DFT results

Ag2CuRhF6 (P21/c)
functional: DFT (r2SCAN)
V$_{zz}$ at the Ag nucleus: -2.81 ×10²¹ V/m²
η of the EFG at Ag: 0.48
V$_{zz}$ at the Cu nucleus: 0.26 ×10²¹ V/m²
η of the EFG at Cu: 0.33
Cu quadrupolar coupling constant C$_{Q}$ (absolute value): 1.39 MHz
maximum copper nuclear quadrupole resonance (NQR) frequency: 0.707 MHz

CaSn$_{2}$P$_{2}$ (No. 194)
functional: r2SCAN+rVV10
V$_{zz}$ at the P nucleus: -1.80 ×10²¹ V/m²
η of the EFG at P: 0.00

Sr2Ir3AuGe4 (P-4m2)
functional: DFT (r2SCAN)
V$_{zz}$ at the Sr nucleus: 2.27 ×10²¹ V/m²
η of the EFG at Sr: 0.61
Sr quadrupolar coupling constant C$_{Q}$ (absolute value): 16.7 MHz
maximum strontium nuclear quadrupole resonance (NQR) frequency: 2.70 MHz

SrLaSi$_{4}$N$_{7}$ (No. 186)
functional: DFT (r2SCAN)
V$_{zz}$ at the Sr nucleus: 0.52 ×10²¹ V/m²
η of the EFG at Sr: 0.00
Sr quadrupolar coupling constant C$_{Q}$ (absolute value): 3.83 MHz
maximum strontium nuclear quadrupole resonance (NQR) frequency: 0.638 MHz
V$_{zz}$ at the La nucleus: -5.47 ×10²¹ V/m²
η of the EFG at La: 0.00

NiAuO$_{2}$ (No. 166)
functional: r2SCAN+U
V$_{zz}$ at the Ni nucleus: 0.45 ×10²¹ V/m²
η of the EFG at Ni: 0.00
Ni quadrupolar coupling constant C$_{Q}$ (absolute value): 1.75 MHz
maximum nickel nuclear quadrupole resonance (NQR) frequency: 0.873 MHz
V$_{zz}$ at the O nucleus: 6.19 ×10²¹ V/m²
η of the EFG at O: 0.00

CaSnTeO$_{6}$ (No. 163)
functional: DFT (r2SCAN)
V$_{zz}$ at the Te nucleus: 3.35 ×10²¹ V/m²
η of the EFG at Te: 0.00
V$_{zz}$ at the O nucleus: 10.2 ×10²¹ V/m²
η of the EFG at O: 0.87
O quadrupolar coupling constant C$_{Q}$ (absolute value): 6.30 MHz
maximum oxygen nuclear quadrupole resonance (NQR) frequency: 1.70 MHz

YPd2Al2 (I4/mmm)
functional: DFT (r2SCAN)
V$_{zz}$ at the Al nucleus: -0.75 ×10²¹ V/m²
η of the EFG at Al: 0.00
Al quadrupolar coupling constant C$_{Q}$ (absolute value): 2.65 MHz
maximum aluminum nuclear quadrupole resonance (NQR) frequency: 0.795 MHz

TlGdSeS (No. 160)
functional: r2SCAN+rVV10
V$_{zz}$ at the Se nucleus: 3.24 ×10²¹ V/m²
η of the EFG at Se: 0.01
V$_{zz}$ at the S nucleus: 0.91 ×10²¹ V/m²
η of the EFG at S: 0.02
S quadrupolar coupling constant C$_{Q}$ (absolute value): 1.52 MHz
maximum sulfur nuclear quadrupole resonance (NQR) frequency: 0.761 MHz

La$_{4}$As$_{2}$N$_{2}$Se (No. 12)
functional: r2SCAN+rVV10
V$_{zz}$ at the As nucleus: 28.1 ×10²¹ V/m²
η of the EFG at As: 0.13
As quadrupolar coupling constant C$_{Q}$ (absolute value): 211 MHz
maximum arsenic nuclear quadrupole resonance (NQR) frequency: 106 MHz
V$_{zz}$ at the N nucleus: 0.74 ×10²¹ V/m²
η of the EFG at N: 0.66

monoclinic Ba2Ag3US6 (C2/m, #12)
functional: r2SCAN+rVV10
V$_{zz}$ at the Ba nucleus: -8.22 ×10²¹ V/m²
η of the EFG at Ba: 0.45
Ba quadrupolar coupling constant C$_{Q}$ (absolute value): 46.9 MHz
maximum barium nuclear quadrupole resonance (NQR) frequency: 24.2 MHz

Mg$_{30}$AlVO$_{32}$ (No. 123)
functional: r2SCAN+U
V$_{zz}$ at the Al nucleus: 0.11 ×10²¹ V/m²
η of the EFG at Al: 0.00
Al quadrupolar coupling constant C$_{Q}$ (absolute value): 0.378 MHz
maximum aluminum nuclear quadrupole resonance (NQR) frequency: 0.113 MHz
V$_{zz}$ at the V nucleus: -1.06 ×10²¹ V/m²
η of the EFG at V: 0.00

Ti2CN (P4/mmm)
functional: DFT (r2SCAN)
V$_{zz}$ at the C nucleus: -0.03 ×10²¹ V/m²
V$_{zz}$ at the N nucleus: -0.16 ×10²¹ V/m²
η of the EFG at N: 0.00
N quadrupolar coupling constant C$_{Q}$ (absolute value): 0.081 MHz
maximum nitrogen nuclear quadrupole resonance (NQR) frequency: 0.060 MHz

FeTi$_{4}$S$_{8}$ (No. 12)
functional: DFT (r2SCAN)
V$_{zz}$ at the Fe nucleus: 5.75 ×10²¹ V/m²
η of the EFG at Fe: 0.76

BaGaF5 (C2/c)
functional: DFT (r2SCAN)
V$_{zz}$ at the Ba nucleus: 2.69 ×10²¹ V/m²
η of the EFG at Ba: 0.76
Ba quadrupolar coupling constant C$_{Q}$ (absolute value): 15.4 MHz
maximum barium nuclear quadrupole resonance (NQR) frequency: 8.39 MHz
V$_{zz}$ at the Ga nucleus: 9.50 ×10²¹ V/m²
η of the EFG at Ga: 0.76

Fe6RhIr (P4/mmm)
functional: DFT (r2SCAN)
V$_{zz}$ at the Rh nucleus: 1.69 ×10²¹ V/m²
η of the EFG at Rh: 0.00

Tl$_{3}$LaPu$_{2}$S$_{6}$ (No. 12)
functional: r2SCAN+rVV10
V$_{zz}$ at the La nucleus: 6.86 ×10²¹ V/m²
η of the EFG at La: 0.17
La quadrupolar coupling constant C$_{Q}$ (absolute value): 34.2 MHz
maximum lanthanum nuclear quadrupole resonance (NQR) frequency: 7.30 MHz

La$_{2}$NiGe$_{3}$ (No. 191)
functional: DFT (r2SCAN)
V$_{zz}$ at the Ni nucleus: 2.29 ×10²¹ V/m²
η of the EFG at Ni: 0.00
Ni quadrupolar coupling constant C$_{Q}$ (absolute value): 8.96 MHz
maximum nickel nuclear quadrupole resonance (NQR) frequency: 4.48 MHz
V$_{zz}$ at the Ge nucleus: 8.86 ×10²¹ V/m²
η of the EFG at Ge: 0.47

CsBiCuCl$_{5}$ (No. 15)
functional: r2SCAN+rVV10
V$_{zz}$ at the Cs nucleus: 8.45 ×10²¹ V/m²
η of the EFG at Cs: 0.06
Cs quadrupolar coupling constant C$_{Q}$ (absolute value): 0.701 MHz
maximum cesium nuclear quadrupole resonance (NQR) frequency: 0.150 MHz
V$_{zz}$ at the Bi nucleus: 17.3 ×10²¹ V/m²
η of the EFG at Bi: 0.24

Rb$_{2}$K$_{2}$RuO$_{4}$ (No. 12)
functional: DFT (r2SCAN)
V$_{zz}$ at the Rb nucleus: -7.85 ×10²¹ V/m²
η of the EFG at Rb: 0.75
Rb quadrupolar coupling constant C$_{Q}$ (absolute value): 25.3 MHz
maximum rubidium nuclear quadrupole resonance (NQR) frequency: 13.8 MHz
V$_{zz}$ at the K nucleus: 3.49 ×10²¹ V/m²
η of the EFG at K: 0.11

Ba2RhCuSb2 (P-6m2)
functional: r2SCAN+rVV10
V$_{zz}$ at the Ba nucleus: -7.60 ×10²¹ V/m²
η of the EFG at Ba: 0.00
Ba quadrupolar coupling constant C$_{Q}$ (absolute value): 43.4 MHz
maximum barium nuclear quadrupole resonance (NQR) frequency: 21.7 MHz
V$_{zz}$ at the Rh nucleus: 4.96 ×10²¹ V/m²
η of the EFG at Rh: 0.00

GaV$_{2}$O$_{5}$ (No. 15)
functional: r2SCAN+U
V$_{zz}$ at the Ga nucleus: 3.02 ×10²¹ V/m²
η of the EFG at Ga: 0.82
Ga quadrupolar coupling constant C$_{Q}$ (absolute value): 12.5 MHz
maximum gallium nuclear quadrupole resonance (NQR) frequency: 6.90 MHz

Rb$_{2}$PuSbTe$_{4}$ (No. 10)
functional: r2SCAN+rVV10
V$_{zz}$ at the Sb nucleus: -3.09 ×10²¹ V/m²
η of the EFG at Sb: 0.59
Sb quadrupolar coupling constant C$_{Q}$ (absolute value): 40.6 MHz
maximum antimony nuclear quadrupole resonance (NQR) frequency: 11.5 MHz

C$_{14}$H$_{14}$BrNO$_{2}$ (No. 9)
functional: r2SCAN+rVV10
V$_{zz}$ at the N nucleus: -5.77 ×10²¹ V/m²
η of the EFG at N: 0.27
N quadrupolar coupling constant C$_{Q}$ (absolute value): 2.85 MHz
maximum nitrogen nuclear quadrupole resonance (NQR) frequency: 2.33 MHz
V$_{zz}$ at the Br nucleus: 70.6 ×10²¹ V/m²
η of the EFG at Br: 0.03

SrRhBi$_{2}$ (No. 71)
functional: r2SCAN+rVV10
V$_{zz}$ at the Rh nucleus: -3.80 ×10²¹ V/m²
η of the EFG at Rh: 0.57

monoclinic Rb2CeI6 (P21/c, #14)
functional: r2SCAN+rVV10
V$_{zz}$ at the Rb nucleus: 0.97 ×10²¹ V/m²
η of the EFG at Rb: 0.80
Rb quadrupolar coupling constant C$_{Q}$ (absolute value): 3.13 MHz
maximum rubidium nuclear quadrupole resonance (NQR) frequency: 1.73 MHz
V$_{zz}$ at the Ce nucleus: 1.68 ×10²¹ V/m²
η of the EFG at Ce: 0.96

Ag4Cu2F9 (C2/c)
functional: r2SCAN+U
V$_{zz}$ at the Cu nucleus: -21.5 ×10²¹ V/m²
η of the EFG at Cu: 0.72
Cu quadrupolar coupling constant C$_{Q}$ (absolute value): 115 MHz
maximum copper nuclear quadrupole resonance (NQR) frequency: 62.0 MHz

CsPaV2O8 (P-3m1)
functional: DFT (r2SCAN)
V$_{zz}$ at the Cs nucleus: -1.13 ×10²¹ V/m²
η of the EFG at Cs: 0.00
Cs quadrupolar coupling constant C$_{Q}$ (absolute value): 0.094 MHz
maximum cesium nuclear quadrupole resonance (NQR) frequency: 0.020 MHz
V$_{zz}$ at the Pa nucleus: -17.6 ×10²¹ V/m²
η of the EFG at Pa: 0.00

Th$_{2}$Ni$_{2}$Te (No. 12)
functional: DFT (r2SCAN)
V$_{zz}$ at the Th nucleus: -10.0 ×10²¹ V/m²
η of the EFG at Th: 0.41
Th quadrupolar coupling constant C$_{Q}$ (absolute value): 753 MHz
maximum thorium nuclear quadrupole resonance (NQR) frequency: 219 MHz
V$_{zz}$ at the Ni nucleus: 8.23 ×10²¹ V/m²
η of the EFG at Ni: 0.86

RbAcSiSe$_{4}$ (No. 11)
functional: r2SCAN+rVV10
V$_{zz}$ at the Si nucleus: -1.04 ×10²¹ V/m²
η of the EFG at Si: 0.93

Y$_{2}$Ni$_{3}$Ge$_{2}$ (No. 12)
functional: DFT (r2SCAN)
V$_{zz}$ at the Y nucleus: 5.59 ×10²¹ V/m²
η of the EFG at Y: 0.15
V$_{zz}$ at the Ge nucleus: 4.88 ×10²¹ V/m²
η of the EFG at Ge: 0.79
Ge quadrupolar coupling constant C$_{Q}$ (absolute value): 23.1 MHz
maximum germanium nuclear quadrupole resonance (NQR) frequency: 3.65 MHz

HfZr$_{14}$Nb (No. 38)
functional: DFT (r2SCAN)
V$_{zz}$ at the Hf nucleus: 11.4 ×10²¹ V/m²
η of the EFG at Hf: 0.42
Hf quadrupolar coupling constant C$_{Q}$ (absolute value): 926 MHz
maximum hafnium nuclear quadrupole resonance (NQR) frequency: 195 MHz
V$_{zz}$ at the Nb nucleus: 4.03 ×10²¹ V/m²
η of the EFG at Nb: 0.04

DyPdAs (No. 62)
functional: DFT (r2SCAN)
V$_{zz}$ at the As nucleus: 11.5 ×10²¹ V/m²
η of the EFG at As: 0.34
As quadrupolar coupling constant C$_{Q}$ (absolute value): 86.5 MHz
maximum arsenic nuclear quadrupole resonance (NQR) frequency: 44.1 MHz